DFT results

crystal & space group & case & method & remark & result \\
\hline
AlRu & Pm-3m & Mo substituting for Al at the (112) antiphase boundary, 1/2[11-1] shift, after a sideways translation away from the ideal geometry & PBEsol on r2SCAN geometries & not checked against measurements; may be too low, as whole planes slid & segregation energy (on the site nearest the fault plane, negative if bound) 0.020 eV \\
InN & P63mc & Ge on In's site at the I1 stacking fault on (0001), charge +1 & HSE06 on r2SCAN geometries & not checked against measurements & segregation energy (on the site nearest the fault plane, negative if bound, from the side of the polar fault on which the guest's energy is lower) 0.037 eV; segregation energy (on the lowest site near the fault, negative if bound, from the side of the polar fault on which the guest's energy is lower) -0.003 eV \\
InP & F-43m & O substituting for P at the (110) antiphase boundary, after a lateral shift from the ideal structure, charge state +1 & PBEsol on r2SCAN geometries & not checked against measurements; the reference site may not be converged & segregation energy (on the site nearest the fault plane, negative if bound) 0.276 eV; segregation energy (on the lowest site near the fault, negative if bound) -0.262 eV \\
C & Fd-3m & Ti_C at the (111) CTB, charge state 0 & r2SCAN meta-GGA & not checked against measurements & segregation energy (on the site nearest the fault plane, negative if bound) -0.178 eV; segregation energy (on the lowest site near the fault, negative if bound) -0.478 eV; change in the fault energy per 1% of sites (estimated for a dilute random solution) -6.7 mJ/m² \\